Calculated properties

Formula  Symmetry  Case  Method  Remark  Result
hexagonal Rh6SrGe3Si  P-6m2, #187  neutral Ge antisite on the Rh site (Ge_Rh) (12-fold site), 33-atom supercell  r2SCAN meta-GGA  -  density of states within about 0.4 eV of the Fermi level 0.373 states/eV per atom
La8Ge3AsTe4  R-3m  -  optPBE-vdW  -  density of states within about 0.4 eV of the Fermi level 0.286 states/eV per atom
hexagonal Pd2Co3  P63/mmc, #194  -  TM  -  density of states within about 0.4 eV of the Fermi level 0.890 states/eV per atom; spin polarisation near the Fermi level -64.11 %; largest spin moment on one atom 1.982 μB
monoclinic AlMo6Ti  C2/m, #12  neutral C at an interstitial site (C_i), 24-atom supercell  DFT (PBEsol)  -  density of states within about 0.4 eV of the Fermi level 0.652 states/eV per atom
cubic IrMoNbZr  F-43m, #216  -  HSE06 hybrid DFT  -  density of states within about 0.4 eV of the Fermi level 0.307 states/eV per atom; shear modulus (Hill average) 107.3 GPa; Young's modulus (Hill average) 278.4 GPa; elastic constant C11 438.8 GPa; elastic constant C12 124.2 GPa; elastic constant C44 82.66 GPa
Yb2CdS4  I41/amd  -  vdW-DF2  -  density of states within about 0.4 eV of the Fermi level 0.003 states/eV per atom
orthorhombic Cu2CaO3  Pmmn, #59  Bi replacing Cu (Bi_Cu), substituted fraction x = 1/16  DFT (PBEsol)  -  density of states within about 0.4 eV of the Fermi level 0.305 states/eV per atom
HfZr7N4  P3m1  -  r2SCAN meta-GGA  -  density of states within about 0.4 eV of the Fermi level 0.703 states/eV per atom; shear modulus (Hill average) 56.65 GPa; Young's modulus (Hill average) 151.9 GPa; energy of mixing from Hf2N and Zr2N in the P-3m1 structure -0.137 meV/atom; Poisson's ratio (Hill average) 0.340; longitudinal speed of sound in a polycrystal 5.618 km/s
monoclinic AlAg6Mg5  C2/m, #12  neutral Al antisite on the Ag site (Al_Ag) (next to 6 Ag, 1 Al and 7 Mg), 24-atom supercell  WC  -  density of states within about 0.4 eV of the Fermi level 0.280 states/eV per atom
ZrTiSe4  P2/m  Bi substituting for Se (next to 2 Ti and 1 Zr), 6.25% Bi  r2SCAN+D3(BJ)  -  density of states within about 0.4 eV of the Fermi level 0.331 states/eV per atom
orthorhombic Pt2MoSi3  Pmc21, #26  vanadium replacing Mo, substituted fraction x = 1/4  vdW-DF-cx  -  density of states within about 0.4 eV of the Fermi level 0.216 states/eV per atom
monoclinic Sn3TaS4Se4  P2/m, #10  As replacing S (As_S) (next to 2 Sn and 1 Ta), substituted fraction x = 1/8  MS-B86bl  -  density of states within about 0.4 eV of the Fermi level 0.147 states/eV per atom
FeSi-type AlPd  -  vanadium replacing Pd, doped with 12.5% vanadium  DFT (PBEsol)  -  density of states within about 0.4 eV of the Fermi level 0.380 states/eV per atom; spin polarisation near the Fermi level 14.85 %; net spin moment of the cell 2.98 μB; largest spin moment on one atom 2.155 μB
triclinic Al5Ti2  P-1, #2  -  HSE06 hybrid DFT  -  density of states within about 0.4 eV of the Fermi level 0.413 states/eV per atom
trigonal RuTi2Sr3O9  P-3m1, #164  Rb replacing Sr (Rb_Sr) (site 2 of 2), substituted fraction x = 1/6  r2SCAN+rVV10  -  density of states within about 0.4 eV of the Fermi level 0.124 states/eV per atom; spin polarisation near the Fermi level -98.03 %; net spin moment of the cell 5 μB; largest spin moment on one atom 1.551 μB
BaSn2Ge2  I4/mmm  neutral Ge-on-Sn antisite, 25-atom cell  r2SCAN meta-GGA  -  density of states within about 0.4 eV of the Fermi level 0.365 states/eV per atom
monoclinic ordered Zr0.5Ti0.5Te2  P2/m, #10  Sc replacing Zr (Sc_Zr), substituted fraction x = 1/4  r2SCAN+rVV10+SOC  -  density of states within about 0.4 eV of the Fermi level 0.317 states/eV per atom
Zr5Si2As  Fmmm  neutral As vacancy, 32-atom cell  DFT (PBEsol)  -  density of states within about 0.4 eV of the Fermi level 0.897 states/eV per atom
tetragonal AlCo4Ti3  P4/mmm, #123  -  r2SCAN meta-GGA  -  density of states within about 0.4 eV of the Fermi level 0.399 states/eV per atom; spin polarisation near the Fermi level 81.58 %; largest spin moment on one atom 1.197 μB
tetragonal ZnPt6Sb  P4/mmm, #123  Ag replacing Pt (Ag_Pt) (next to 8 Pt, 2 Sb and 2 Zn), substituted fraction x = 1/24  r2SCAN meta-GGA  -  density of states within about 0.4 eV of the Fermi level 0.439 states/eV per atom
tetragonal AgIrBa2C  P4/mmm, #123  -  DFT-LDA  -  density of states within about 0.4 eV of the Fermi level 0.446 states/eV per atom
monoclinic In2Au2Ba7  C2/m, #12  neutral Ba-site vacancy (V_Ba) (site 1 of 3), 33-atom supercell  HSE06 hybrid DFT  doubtful: the average over energy may be far from the value at the Fermi level itself, and can even change the other way  density of states within about 0.4 eV of the Fermi level 0.848 states/eV per atom
tetragonal RuTaBa2O6  P4/mmm, #123  N replacing O (N_O) (next to 2 Ta), substituted fraction x = 1/24  HSE06 hybrid DFT  -  density of states within about 0.4 eV of the Fermi level 0.068 states/eV per atom; spin polarisation near the Fermi level -99.93 %; net spin moment of the cell 5 μB; largest spin moment on one atom 0.825 μB
hexagonal ordered Hf2Se0.5S0.5  P-6m2, #187  -  MVS  -  density of states within about 0.4 eV of the Fermi level 0.411 states/eV per atom